First-principles data

| Compound | Symmetry | System | experiment | Theory | Remark | Result |
|---|---|---|---|---|---|---|
| cubic IrAl | No. 221 | tin diffusion by exchange with a vacancy, Sn substituting for Ir together with an Ir vacancy as the initial state, whose lowest-energy solute-vacancy complex places Sn on an Al site | - | optB86b-vdW on r2SCAN geometries | not checked against measurements; a lower resting form in this method isn't counted; may not be converged with the cell's size; the host rearranges differently round the pair and the lone vacancy | solute-vacancy binding energy (positive if they attract) 0.11 eV |
| reaction Zn(iPr-amd)(C2H5)* → Zn(iPr-amd)* + C2H5* on Co(0001) | - | iPr-amd: N,N'-diisopropylacetamidinate | - | optB88-vdW//rev-vdW-DF2 | the same calculation in rev-vdW-DF2 missed its lab check | activation barrier from the adsorbed reactant 0.50 eV; energy of the transition state relative to the gas-phase reactant -1.88 eV |
| amorphous mixed oxide of indium, gallium and zinc in the atomic proportions 4:1:1 | - | O atom (neighbours In at 2.11 Å (which has 5 O), In at 2.11 Å (4 O), In at 2.13 Å (6 O), Zn at 2.23 Å (3 O); 2.64 Å from the defect) at an O vacancy with one H 2.9 Å away (charge 0; as H on metal; the missing O was bonded to 3 In and 1 Zn; the metals nearest to the vacant site are In at 2.1 Å, In at 2.2 Å, Zn at 2.3 Å, In at 2.3 Å and In at 3.6 Å) | - | HSE06 on r2SCAN geometries | not checked against measurements; a learned potential made the glass; it may ionize in a larger cell; this form is never the stable one in HSE06 | isotropic ¹⁷O hyperfine coupling -96.0 MHz; principal ¹⁷O hyperfine value (smallest in size) -87.0 MHz; principal ¹⁷O hyperfine value (middle in size) -88.0 MHz; principal ¹⁷O hyperfine value (largest in size) -112 MHz |
| HfO2 | Pca21 | Sc on Hf's site next to interstitial H, in its lowest form at each charge | - | HSE06 | not checked against measurements | transition level above valence band (0/-2) 4.29 eV; pressure coefficient of the transition level's height above the valence band (0/-2) 9 meV/GPa; pressure coefficient of the transition level's depth below the conduction band (0/-2) 0 meV/GPa |
| two GaSe-type InTe layers stacked antiparallel in the AbbA BaaB sequence | - | stacking written from the bottom layer up, anion sites capitalized | - | optB86b-vdW | not checked against measurements | interlayer shear mode of rigid layers 11.3 cm-1; interlayer breathing mode of rigid layers 21.0 cm-1 |
| the gas-phase protolysis MoF5I + HI → MoF4I2 + HF | - | - | - | transition-state theory with Eckart tunneling on ωB97M-V//ωB97X-D3(BJ) | this method missed its lab check on rates | log10 of the rate constant in cm³ molecule⁻¹ s⁻¹ (100 °C, high-pressure limit) -25.3; log10 of the rate constant in cm³ molecule⁻¹ s⁻¹ (200 °C, high-pressure limit) -22.8; log10 of the rate constant in cm³ molecule⁻¹ s⁻¹ (300 °C, high-pressure limit) -21.1; log10 of the rate constant in cm³ molecule⁻¹ s⁻¹ (400 °C, high-pressure limit) -19.9 |
| amorphous mixed oxide of indium, gallium and zinc in the atomic proportions 1:1:2 | - | O atom (neighbours Ga at 1.94 Å (which has 4 O), In at 2.10 Å (5 O), In at 2.16 Å (6 O); 1.68 Å from the defect) at an O vacancy (charge +2; the missing O was bonded to 4 In; nearest metals In at 2.3 Å, In at 2.4 Å, In at 2.4 Å, Zn at 2.8 Å and In at 3.3 Å) | - | LAK on r2SCAN geometries | such values missed their lab check; a learned potential made the glass; includes a lasting rearrangement of the glass; the sign means little, as η is near 1 | quadrupole coupling C_Q of ¹⁷O 2.47 MHz; field-gradient asymmetry η 0.95 |
| amorphous InGaO_x (In/Ga = 1/5) | - | Ga atom (bonded to 4 O at 1.80 to 1.87 Å), sample 3, generated by quenching, no defect introduced | - | HSE06 on r2SCAN geometries | such values missed their lab check; a learned potential made the glass | quadrupole coupling C_Q of ⁷¹Ga -24.0 MHz |
| one HF molecule on a pristine isolated InSe monolayer | - | - | - | r2SCAN+rVV10 | r2SCAN+rVV10 missed its lab check on the few such cases measured; bonds of the sheet break open; the molecule splits and forms again on the way | energy relative to the free gas (at the transition state for passing through) 1.43 eV; barrier to pass through the sheet from its physisorption well 1.60 eV |
| amorphous InZnO_x (In/Zn = 1/1) | - | O atom (bonded to 1 In and 3 Zn; 3.42 Å from the defect) at an O vacancy (charge 0; the missing O was bonded to 1 In and 2 Zn; nearest metals Zn at 1.7 Å, In at 1.8 Å, Zn at 2.3 Å, Zn at 3.4 Å and Zn at 3.5 Å) | - | r²SCAN | such values missed their lab check; a learned potential made the glass; the structure isn't a minimum in HSE06 | quadrupole coupling C_Q of ¹⁷O 2.13 MHz; field-gradient asymmetry η 0.21 |
| amorphous mixed oxide of indium, gallium and zinc in the atomic proportions 1:3:6 | - | Zn atom (with a share of the trapped electrons; neighbours O at 1.95, 2.15 and 2.17 Å; nearest metal Zn at 2.40 Å; 1.77 Å from the defect) at an O vacancy holding one H (charge -1; as H on metal; the missing O was bonded to 4 Zn; nearest metals Zn at 1.6 Å, Zn at 1.8 Å, Zn at 1.8 Å, Zn at 2.3 Å and Zn at 3.1 Å) | - | HSE06 on r2SCAN geometries | such values missed their lab check; a learned potential made the glass; metals trap two of the electrons, and in HSE06 such forms are almost never as stable as charge +1 | quadrupole coupling C_Q of ⁶⁷Zn -22.3 MHz; field-gradient asymmetry η 0.72 |
| zinc-blende CdTe | F-43m | Ag on Cd's site, net spin 1 μB at charge 0 and 0 μB at charge -1 | CdTe (F-43m): defect level above the valence band = 108 meV (for Ag, acceptor), defect level above the valence band = 0.107 eV (for Ag, acceptor, Cd site) | HSE06 | - | transition level above valence band (0/-1) 0.16 eV; transition level below conduction band (0/-1) 1.36 eV |
| amorphous InGaO_x (In/Ga = 2/1) | - | O atom (of a hydroxyl; neighbours Ga at 1.94 Å (which has 5 O), In at 2.26 Å (4 O), In at 2.50 Å (6 O); H at 0.983 Å; 0.98 Å from the defect) at interstitial H (charge -1; as a hydroxyl; nearest metals Ga at 2.5 Å, In at 2.7 Å, In at 2.8 Å, In at 3.0 Å and In at 3.1 Å) | - | r²SCAN | such values missed their lab check; a learned potential made the glass; it may ionize in a larger cell; metals trap two of the electrons, and in HSE06 such forms are almost never as stable as charge +1; includes a lasting rearrangement of the glass | quadrupole coupling C_Q of ¹⁷O -5.79 MHz; field-gradient asymmetry η 0.34 |
| zinc-blende GaAs | F-43m | As on Ga's site next to Si on Ga's site, charge +1, Cs symmetry, local vibrational mode: the 2nd highest of 3 | - | r²SCAN | the cell may be too small | share of the mode's kinetic energy (on the defect's Si) 0.81; share of the mode's kinetic energy (on an As 2.37 Å from the defect's Si) 0.11; share of the mode's kinetic energy (on an As 2.40 Å from the defect's Si, the higher in share of 2 such) 0.03; share of the mode's kinetic energy (on an As 2.40 Å from the defect's Si, the lower in share of 2 such) 0.03; angle of the motion from a ⟨100⟩ direction (for the defect's Si) 26 degrees |
| Ti at the Σ5 (001) twist grain boundary in fcc Al | - | one solute atom per 0.80 nm² | - | r²SCAN | not checked against measurements; may depend on the cell's size | free-surface segregation energy from a substitutional site in bulk Al (negative if bound) (solute at its most stable site on either fracture surface) 0.01 eV |
| glassy InGaZnO4 | - | reaction In-O + H2 → In-H + H-O of one molecule with one In-O bond, single 2.09 Å bond chosen for low ETS, 5 O around the attacked In, 1 Zn and 2 In around the leaving O, whose other bonds make 93° and 132° with this one | - | r2SCAN on r2SCAN+rVV10 geometries | barely checked against measurements; a learned potential made the glass; other bonds change too; probably about 0.2 eV too low, to judge by coupled cluster on molecules; the search is unsure in glasses with a metal; reducing the cations instead may be far more favourable; includes a lasting rearrangement of the glass | transition-state energy (relative to the free gas and the empty glass) 0.67 eV |
| HfZrO4 | No. 7 | silicon-gallium pair (Si_Hf–Ga_Hf), polar orthorhombic phase, Hf and Zr in alternate (001) planes, charge 0, spin 1/2, about C1 symmetry, nucleus: Si with 6 O at 1.74 to 1.91 Å, part of the defect, 1.74 Å from the atom with the most spin | - | DD-PBE0 on HSE06 geometries | a lower, rearranged state exists; the isotropic part lacks core polarization | isotropic ²⁹Si hyperfine coupling a 32.6 MHz; axial ²⁹Si hyperfine coupling b (A∥ = a + 2b) -0.85 MHz |
| bare Mo(110) substrate | - | ordered monolayer of the thiol C11H25NS (R-SH → RS* + ½ H2, R = 11-aminoundecyl), 4.09 molecules per square nanometre, with 2 in the computational cell | - | r2SCAN+rVV10 on rev-vdW-DF2 geometries | this kind of calculation missed its lab check; such changes were mostly too negative | change in work function on coating -2.52 eV |
| [TiO(C9H7NO)(H2O)4]2+ in water | - | distorted octahedral, singlet, ligand bound by 1 phenolic O, protonated at ring N; ligand, in any protonation state: 8-hydroxyquinolinate | - | ωB97M-V/SMD//B3LYP-D4 with no outer waters | - | HOMO energy -8.619 eV; LUMO energy (may be a diffuse state) -0.671 eV; continuum solvation energy -874.2 kJ/mol; dipole moment (about the center of mass) 20.93 D |
| O3≡Si• dangling bond near the SiO2/Si0.75Ge0.25(110) interface, with the Si0.75Ge0.25 pseudomorphically strained to Si | - | 4.3 Å into the amorphous SiO2 from interface 2, total charge 0, reaction: Si• + HCl → Si-Cl + H | - | HSE06 + transition-state theory with a kT/h prefactor | one path at one site in one model; an end point may not be fully relaxed; a higher saddle may be missing; not checked against measurements | log10 of the zero-point-corrected forward rate per second (at 125 °C) 3.6; log10 of the zero-point-corrected forward rate per second (at 400 °C) 7.6; log10 of the zero-point-corrected reverse rate per second (at 125 °C) -9.5; log10 of the zero-point-corrected reverse rate per second (at 400 °C) -0.1 |
| bare Ru(0001) substrate | - | ordered monolayer of the carboxylic acid C12H22O2 (R-COOH → RCOO* + ½ H2, R = undec-10-enyl), 5.29 molecules per square nanometre, with 1 in the computational cell | - | rev-vdW-DF2 | this kind of calculation missed its lab check | monolayer thickness (from the uncoated surface's top atom to the molecules', not counting H) 16.4 Å |
| cubic Nb | No. 229 | substrate-free layer, 1.17 nm thick, parallel to the (110) plane, 5-atomic-layer slab, ordered O adsorption on the top side at a coverage of 6.4 × 10¹⁴ atoms/cm² | - | r²SCAN | not checked against measurements | adsorption energy per O atom (against ½ O2, negative if bound, without zero-point energy) -4.66 eV |
| Ta(NMe2)5 adsorbed on α-cristobalite SiO2(101) with 4.9 F per nm² | - | molecularly adsorbed at 0.61 per nm² | - | ωB97M-V//r2SCAN+rVV10 | not checked against measurements | adsorption energy (negative if bound) -0.71 eV |
| amorphous In-Ga oxide (In:Ga = 3:1) | - | O atom (bonded to 4 In at 2.12 to 2.38 Å), defect-free, quenched sample 8 | - | r²SCAN | such values missed their lab check; a learned potential made the glass | quadrupole coupling C_Q of ¹⁷O -2.87 MHz; field-gradient asymmetry η 0.48 |
| amorphous GaZnO_x (Ga/Zn = 1/1) | - | O atom (bonded to 2 Ga and 2 Zn at 1.89 to 2.22 Å), sample 8, generated by quenching, no defect introduced | - | r²SCAN | such values missed their lab check; a learned potential made the glass | quadrupole coupling C_Q of ¹⁷O 2.90 MHz; field-gradient asymmetry η 0.84 |
| polar o-HfO2 co-doped with cation-site Y (3.12%) and anion-site F (1.56%) | - | unstressed, disorder represented by a single Hf31YO63F quasirandom cell | - | HSE06 | not checked against measurements | lattice constant a 5.253 Å; lattice constant b 5.044 Å; lattice constant c 5.075 Å |
| a Si vacancy near the interface of pseudomorphic Ge on Si(001) | - | 3.4 Å into the Si from interface 1, at a site bonded to 4 Si | - | HSE06 | one site in one model; one charge is only metastable; a nearby site is lower; a lower state of another sort isn't counted; the defect moves or rebonds away from this site; this method missed its lab check; includes rebonding | vertical level above valence band of Ge (charge -1 to -2) 0.15 eV; relaxation energy after the vertical transition (charge -1 to -2) 0.27 eV; vertical level above valence band of Ge (charge -2 to -1) -0.23 eV; relaxation energy after the vertical transition (charge -2 to -1) 0.12 eV; mass-weighted displacement ΔQ between the charge states (-1/-2) 3.6 amu^½ Å |
| ScAl | Pm-3m | La migration by the vacancy mechanism, starting from La on Al's site and a vacancy of Al, whose lowest pair has La moved to Sc's site | - | optB86b-vdW on r2SCAN geometries | not checked against measurements; the whole cell distorts, so it may depend on the cell's size; an upper bound; activation energies built on it missed their lab check | migration barrier (in all three dimensions) 2.90 eV; top of the highest hop in which the guest moves (above the lowest guest-vacancy pair) 1.78 eV |
| single Co adatom on monolayer h-BN under 1.5% of biaxial tension | - | - | - | transition-state theory on HSE06//r2SCAN+rVV10 with r2SCAN+rVV10's prefactor | the same calculation in r2SCAN+rVV10 missed its lab check on barriers; only a scale, as the barrier is under 3 kT | rate per path of hopping in the easiest direction (25 °C) 1.2e+12 s⁻¹; rate per path of hopping in the easiest direction (100 °C) 1.5e+12 s⁻¹; rate per path of hopping in the easiest direction (250 °C) 1.9e+12 s⁻¹; rate per path of hopping in the easiest direction (400 °C) 2.2e+12 s⁻¹ |
| cubic Cu | No. 225 | foreign Co atom on the (100) crystal face, Co adsorbed on the terrace of unreconstructed stepped (9 -1 1), with 11.4 Å terraces and step edges parallel to [011], one adatom every 7.6 Å along the step direction | - | PBEsol | - | height above the unrelaxed terrace 1.43 Å; shortest Co-Cu distance 2.33 Å |
| amorphous InZnO_x (In/Zn = 1/2) | - | nearest metal to an H on metal at interstitial H (charge -1) | - | HSE06 on r2SCAN geometries | such values missed their lab check; a learned potential made the glass; some sites may ionize in a larger cell; some sites aren't minima in HSE06; some sites include a lasting rearrangement of the glass; most sites probably have a lower form | size of the quadrupole coupling C_Q of ⁶⁷Zn (mean over 24 sites where that is Zn) 19.4 MHz; size of the quadrupole coupling C_Q of ⁶⁷Zn (lowest of 24 sites where that is Zn) 8.5 MHz; size of the quadrupole coupling C_Q of ⁶⁷Zn (highest of 24 sites where that is Zn) 33.2 MHz; scatter (1σ) of the size of the quadrupole coupling C_Q of ⁶⁷Zn (over 24 sites where that is Zn) 6.9 MHz; size of the quadrupole coupling C_Q of ⁶⁷Zn (mean over the 15 sites where it's bonded to 3 O and 1 H) 21.1 MHz; size of the quadrupole coupling C_Q of ⁶⁷Zn (mean over the 9 sites where it's bonded to 4 O and 1 H) 16.6 MHz |
| 4H-SiC | No. 186 | titanium-oxygen pair (Ti_Si–O_C), 4H polytype, charge +1, spin 1/2, on the hexagonal site of C and the quasi-cubic site of Si, about Cs symmetry, nucleus: C with 3 Si at 1.85 to 1.86 Å and 1 Ti at 2.14 Å, 2.14 Å from the atom with the most spin | - | DD-PBE0 on HSE06 geometries | - | isotropic ¹³C hyperfine coupling a -15.7 MHz; axial ¹³C hyperfine coupling b (A∥ = a + 2b) -0.83 MHz; net spin on the atom (in its Voronoi cell) 0.014 electrons |